First-principles data

Crystal	Space group	System	Method	Remark	Result	experiment
TiZn2 intermetallic	#194	lattice fixed to that of TiMn2	LDA	-	density of states N(E) averaged over approximately EF ± 0.4 eV 0.891 states/eV per atom; spin polarization near the Fermi level -10.98 %; maximum local spin moment 0.622 μB	-
TiTa intermetallic	#65	-	PBE	-	E_form 0.07 eV atom⁻¹	-
ScGaP2O8	#81	(001) plane strained biaxially by +2%, remaining dimensions unchanged	r2SCAN	doubtful	mh* (harmonic average over directions) 4.795 m_0	-
TiNbC (titanium niobium carbide)	#156	-	SevenNet-0 (machine-learned potential)	-	E_form -0.66 eV atom⁻¹	-
PbSiCSn	Cm	-	r2SCAN	doubtful: it includes the strain energy of another functional's geometry	E_form 0.44 eV atom⁻¹	-
Zn2ScAl3O8	R-3m	-	PBEsol	-	elastic constant C13 108.5 GPa; elastic constant C33 377.0 GPa; elastic constant C44 82.28 GPa; Hill-averaged Poisson ratio 0.284; longitudinal wave speed cL in a polycrystal 8.287 km/s; isotropic aggregate VS 4.550 km/s	-
MgSnSeTe	#123	-	PET-MAD-S 1.6 (machine-learned potential)	-	elastic constant C44 21.10 GPa; Hill-averaged Poisson ratio 0.252; longitudinal wave speed cL in a polycrystal 4.024 km/s; isotropic aggregate VS 2.318 km/s; Debye temperature from elastic wave velocities 255.8 K	-
SiAl2	#164	-	vdW-DF2	doubtful: the k-mesh, or the interpolation on it, may be too coarse	density of states N(E) averaged over approximately EF ± 0.2 eV 0.403 states/eV per atom	-
Mg2Cd4ZnS7 (magnesium cadmium zinc sulfide)	#166	-	HSE06	-	calculated direct band gap 1.587 eV	-
YSnSbS4	-	nanosheet	r2SCAN	doubtful	ionisation energy 5.75 eV	-
Hg4MgTe5	Imm2	-	MACE-MPA-0+D3(BJ) (machine-learned potential)	without LO-TO splitting	highest optical phonon frequency at Γ 237 1/cm	-
PtNi3Ge4 (platinum nickel germanide)	#26	uniaxial [100] strain of +1.5%	SevenNet-0 (machine-learned potential)	-	V/N 14.4 Å³/atom	-
ordered TiPtS0.5Se3.5	#156	-	PW91	doubtful: it includes the strain energy of another functional's geometry	E_form -0.72 eV atom⁻¹	-
GeSi13	#160	-	PBEsol	-	calculated direct band gap 1.273 eV	-
Sc2GeHfO7	Cm	-	r2SCAN	-	crystal density 5.059 g cm⁻³; average distance from each atom to its closest neighbor 1.876 Å; unit-cell parameter b 8.789 Å; length of lattice vector c 5.233 Å; β (conventional cell) 101.7 °; average nearest-neighbor distance at the 4-coordinate Hf site 1.955 Å	-
GaAl2As2Sb	#156	-	PBEsol+D3(BJ)	doubtful: it includes the strain energy of another functional's geometry	E_form -0.18 eV atom⁻¹	-
Gd5Ru3Ga2 intermetallic	#199	-	PBE+U	-	V/N 22.9 Å³/atom	-
L12 Cu3Al	-	-	PBE	-	density of states N(E) averaged over approximately EF ± 0.2 eV 0.304 states/eV per atom; mean carrier speed at the Fermi energy 10.71 10⁵ m/s; G_VRH 46.10 GPa; E_Hill 123.9 GPa; elastic constant C11 156.2 GPa; elastic constant C12 119.6 GPa	Cu3Al (bcc, Im-3m): Young's modulus 81.4 GPa (polycrystal, 873 K)
ordered Hf0.25Zr0.75O2	#25	+2.25% [100]/[010] shear strain	PBEsol	doubtful	mh* (harmonic average over directions) 1.453 m_0	-
rutile titanium(IV) oxide	#136	(001) plane strained biaxially by +1.5%	LDA	doubtful	me* 0.78 m_0	unstrained TiO2 (anatase, I41/amd): electron mass 1 m_e (smallest effective mass, slightly oxygen-deficient)
MoSi2C3	P3m1	-	PBEsol	-	E_form 0.14 eV atom⁻¹	-
K2Sr3La2O7 (potassium strontium lanthanum oxide)	#71	uniaxial [100] strain of +1.2%	optB88-vdW	-	E_strained − E_unstrained 1.063 meV atom⁻¹; uniaxial stress σ (positive in tension) 1.442 GPa	-
Ti4AlN3 (titanium aluminum nitride)	#194	(0001) plane strained biaxially by +3%	PBEsol	-	E_strained − E_unstrained 27.45 meV atom⁻¹; half-trace of the in-plane stress tensor (compression negative) 12.62 GPa	-
Sr3HfTi2O9 (strontium hafnium titanium oxide)	#123	(110) plane strained biaxially by +0.8%	r2SCAN	-	unit cell dimension a 4.000 Å; length of lattice vector c 11.99 Å; crystal density 5.897 g cm⁻³; average distance from each atom to its closest neighbor 2.137 Å; shortest Ti–neighbor distance in the first coordination shell 1.938 Å; distance from Ti to its farthest first-shell neighbor 2.000 Å	-